First-principles data

We ran harmonic transition-state theory on optB88-vdW//rev-vdW-DF2 on the surface reaction CH3CO_ads → CH3_ads + CO_ads over Mo(321) (remark: the same calculation in rev-vdW-DF2 missed its lab check on barriers) and found that its log10 of the rate constant of the forward reaction in s⁻¹ at 200 °C is 0.7, its log10 of the rate constant of the forward reaction in s⁻¹ at 300 °C is 3.0, its log10 of the rate constant of the forward reaction in s⁻¹ at 400 °C is 4.6 and its log₁₀(k_−1/s⁻¹), reverse step, per site with θ = 1 for each reacting adsorbate, T = 300 °C is -1.8.

When the fragmentation of surface-bound SiCl3OCH(CH2N(CH3)2)(CH3) into SiCl3 and 1-dimethylamino-2-propanolate (dmap) adsorbates on δ-Ni2Si(100) with nickel termination (lattice constants b < a < c) (dmap: 1-dimethylamino-2-propoxide) is calculated with harmonic transition-state theory on RPBE//rev-vdW-DF2 (remark: it probably has a faster way to split; DFT didn't follow the whole path), the log10 of the rate constant of the forward reaction in s⁻¹ at 200 °C is -0.4, the log10 of the rate constant of the forward reaction in s⁻¹ at 300 °C is 1.8, the log10 of the rate constant of the forward reaction in s⁻¹ at 400 °C is 3.4, the log₁₀(k_−1/s⁻¹), reverse step, per site with θ = 1 for each reacting adsorbate, T = 300 °C is -3.1 and the log10 of the reactive sticking coefficient at 300 °C is -17.7.

When the reaction PtI2* → PtI* + I* on Si-terminated PtSi(011) (axes b < a < c) is calculated with harmonic transition-state theory on r2SCAN+rVV10//rev-vdW-DF2 (remark: the same calculation in rev-vdW-DF2 missed its lab check on barriers), the log10 of the rate constant of the forward reaction in s⁻¹ at 200 °C is 10.2, the log10 of the rate constant of the forward reaction in s⁻¹ at 300 °C is 10.6, the log10 of the rate constant of the forward reaction in s⁻¹ at 400 °C is 10.9 and the log₁₀(k_−1/s⁻¹), reverse step, per site with θ = 1 for each reacting adsorbate, T = 300 °C is 9.7.

When the reaction TiF4* + AlH3* → AlH3F* + TiF3* on Al-terminated γ-TiAl(110) is calculated with harmonic transition-state theory on optB88-vdW//rev-vdW-DF2 (remark: the same calculation in rev-vdW-DF2 missed its lab check on barriers), the log₁₀(k1/s⁻¹), forward step, per site with θ = 1 for each adsorbed reactant, T = 200 °C is 6.7, the log₁₀(k1/s⁻¹), forward step, per site with θ = 1 for each adsorbed reactant, T = 300 °C is 7.8 and the log₁₀(k1/s⁻¹), forward step, per site with θ = 1 for each adsorbed reactant, T = 400 °C is 8.6.

When the reaction NH2* + O* → NH* + OH* on Si-terminated tetragonal MoSi2(112) is calculated with harmonic transition-state theory on rev-vdW-DF2 (remark: this method missed its lab check on barriers; a much lower path may exist), the log₁₀(k1/s⁻¹), forward step, per site with θ = 1 for each adsorbed reactant, T = 200 °C is 1.5, the log₁₀(k1/s⁻¹), forward step, per site with θ = 1 for each adsorbed reactant, T = 300 °C is 3.3, the log₁₀(k1/s⁻¹), forward step, per site with θ = 1 for each adsorbed reactant, T = 400 °C is 4.6 and the log₁₀(k_−1/s⁻¹), reverse step, per site with θ = 1 for each reacting adsorbate, T = 300 °C is 3.3.

We ran harmonic transition-state theory on r2SCAN+rVV10//rev-vdW-DF2 on the reaction AlH2(EtCp)* → AlH2* + (EtCp)* on Al/Ni-terminated NiAl(110) (remark: the same calculation in rev-vdW-DF2 missed its lab check on barriers; the saddle has no imaginary mode on a rigid slab; the barrier may be far too high, as the path may not begin at the reactant's lowest pose; DFT didn't follow the whole path; the saddle is mainly another motion than the bond's breaking) and found that its log10 of the rate constant of the forward reaction in s⁻¹ at 200 °C is 4.7, its log10 of the rate constant of the forward reaction in s⁻¹ at 300 °C is 5.9, its log10 of the rate constant of the forward reaction in s⁻¹ at 400 °C is 6.8, its log₁₀(k_−1/s⁻¹), reverse step, per site with θ = 1 for each reacting adsorbate, T = 300 °C is 9.3 and its log10 of the reactive sticking coefficient at 300 °C is 0.0.

When the reaction CHCO* → CH* + CO* on Rh(111) is calculated with harmonic transition-state theory on r2SCAN+rVV10//rev-vdW-DF2 (remark: the same calculation in rev-vdW-DF2 missed its lab check on barriers; the slab's lower magnetic state isn't used), the log10 of the rate constant of the forward reaction in s⁻¹ at 200 °C is 11.4, the log10 of the rate constant of the forward reaction in s⁻¹ at 300 °C is 11.8, the log10 of the rate constant of the forward reaction in s⁻¹ at 400 °C is 12.0 and the log₁₀(k_−1/s⁻¹), reverse step, per site with θ = 1 for each reacting adsorbate, T = 300 °C is -0.2.

When the dissociation of adsorbed Mo(NH2)Cl into adsorbed Mo(NH)Cl and H on Mo/N-terminated β-Mo2N(001) is calculated with harmonic transition-state theory on optB88-vdW//rev-vdW-DF2 (remark: the same calculation in rev-vdW-DF2 missed its lab check on barriers; the program warned about an electronic state), the log10 of the rate constant of the forward reaction in s⁻¹ at 200 °C is 2.0, the log10 of the rate constant of the forward reaction in s⁻¹ at 300 °C is 4.0 and the log10 of the rate constant of the forward reaction in s⁻¹ at 400 °C is 5.4.

We ran harmonic transition-state theory on r2SCAN+rVV10//rev-vdW-DF2 on the reaction SiHF3* → SiHF2* + F* on Si/Ti-terminated C54-TiSi2(131) (axes a < b < c) (remark: the same calculation in rev-vdW-DF2 missed its lab check on barriers; the barrier may be too low, as DFT didn't follow the whole path) and found that its log10 of the rate constant of the forward reaction in s⁻¹ at 200 °C is 11.9, its log10 of the rate constant of the forward reaction in s⁻¹ at 300 °C is 12.0, its log10 of the rate constant of the forward reaction in s⁻¹ at 400 °C is 12.1, its log₁₀(k_−1/s⁻¹), reverse step, per site with θ = 1 for each reacting adsorbate, T = 300 °C is 4.5 and its log10 of the reactive sticking coefficient at 300 °C is 0.0.

When the reaction Ru(cymene)(chd)* → Ru(cyclo[CH2CHCHCHCHCH])(cymene)* + H* on Ru(10-11) (chd: 1,3-cyclohexadiene, cymene: p-cymene) is calculated with harmonic transition-state theory on r2SCAN+rVV10//rev-vdW-DF2 (remark: the same calculation in rev-vdW-DF2 missed its lab check on barriers; a lower path, on which other bonds change too, may exist), the log10 of the rate constant of the forward reaction in s⁻¹ at 200 °C is 6.1, the log10 of the rate constant of the forward reaction in s⁻¹ at 300 °C is 7.3, the log10 of the rate constant of the forward reaction in s⁻¹ at 400 °C is 8.2, the log₁₀(k_−1/s⁻¹), reverse step, per site with θ = 1 for each reacting adsorbate, T = 300 °C is -27.7 and the log10 of the reactive sticking coefficient at 300 °C is 0.0.

We ran harmonic transition-state theory on optB88-vdW//rev-vdW-DF2 on the loss of one H atom from adsorbed CH2CO to the W(110) surface, leaving CHCO* and H* (remark: the same calculation in rev-vdW-DF2 missed its lab check on barriers) and found that its log10 of the rate constant of the forward reaction in s⁻¹ at 200 °C is 8.0, its log10 of the rate constant of the forward reaction in s⁻¹ at 300 °C is 8.9, its log10 of the rate constant of the forward reaction in s⁻¹ at 400 °C is 9.5, its log₁₀(k_−1/s⁻¹), reverse step, per site with θ = 1 for each reacting adsorbate, T = 300 °C is 2.5 and its log10 of the reactive sticking coefficient at 300 °C is 0.0.

When amidinate ligand transfer to the Ir(111) surface (IrO(Me-amd)* → IrO* + Me-amd*) (Me-amd: N,N'-dimethylacetamidinate) is calculated with harmonic transition-state theory on rev-vdW-DF2 (remark: this method missed its lab check on barriers), the log10 of the rate constant of the forward reaction in s⁻¹ at 200 °C is 11.5, the log10 of the rate constant of the forward reaction in s⁻¹ at 300 °C is 11.7, the log10 of the rate constant of the forward reaction in s⁻¹ at 400 °C is 11.9 and the log₁₀(k_−1/s⁻¹), reverse step, per site with θ = 1 for each reacting adsorbate, T = 300 °C is 7.1.

When cyclo[CH(SiCl2)CHCHCHCH]* → cyclo[CH(SiCl)CHCHCHCH]* + Cl* on the Sc/Si-terminated ScSi(010) surface (axes c < a < b) is calculated with harmonic transition-state theory on r2SCAN+rVV10//rev-vdW-DF2 (remark: the same calculation in rev-vdW-DF2 missed its lab check on barriers; the program warned about an electronic state; the saddle is mainly another motion than the bond's breaking; further bonds break past the saddle), the log10 of the rate constant of the forward reaction in s⁻¹ at 200 °C is 7.4, the log10 of the rate constant of the forward reaction in s⁻¹ at 300 °C is 8.3, the log10 of the rate constant of the forward reaction in s⁻¹ at 400 °C is 8.9 and the log₁₀(k_−1/s⁻¹), reverse step, per site with θ = 1 for each reacting adsorbate, T = 300 °C is 9.9.

We ran harmonic transition-state theory on rev-vdW-DF2 on the surface reaction CH3C(CH3)NH_ads → CH3C(CH3)N_ads + H_ads on TiN(100), N/Ti termination (remark: this method missed its lab check on barriers) and found that its log10 of the rate constant of the forward reaction in s⁻¹ at 200 °C is 3.2, its log10 of the rate constant of the forward reaction in s⁻¹ at 300 °C is 5.0, its log10 of the rate constant of the forward reaction in s⁻¹ at 400 °C is 6.3, its log₁₀(k_−1/s⁻¹), reverse step, per site with θ = 1 for each reacting adsorbate, T = 300 °C is 9.1 and its log10 of the reactive sticking coefficient at 300 °C is -3.3.

When Ta(NH)* + CH3OH* formation from Ta(CH3OH)(NH)* on the (10-11) plane of ε-TaN with a terminating N layer is calculated with harmonic transition-state theory on RPBE//rev-vdW-DF2, the log10 of the rate constant of the forward reaction in s⁻¹ at 200 °C is 3.9, the log10 of the rate constant of the forward reaction in s⁻¹ at 300 °C is 5.6, the log10 of the rate constant of the forward reaction in s⁻¹ at 400 °C is 6.8 and the log₁₀(k_−1/s⁻¹), reverse step, per site with θ = 1 for each reacting adsorbate, T = 300 °C is 4.9.

When the reaction AlH3F* → AlH2F* + H* on Al-terminated Al3Ti(110) is calculated with harmonic transition-state theory on optB88-vdW//rev-vdW-DF2 (remark: the same calculation in rev-vdW-DF2 missed its lab check on barriers), the log10 of the rate constant of the forward reaction in s⁻¹ at 200 °C is 12.7, the log10 of the rate constant of the forward reaction in s⁻¹ at 300 °C is 12.8, the log10 of the rate constant of the forward reaction in s⁻¹ at 400 °C is 12.8 and the log₁₀(k_−1/s⁻¹), reverse step, per site with θ = 1 for each reacting adsorbate, T = 300 °C is 12.0.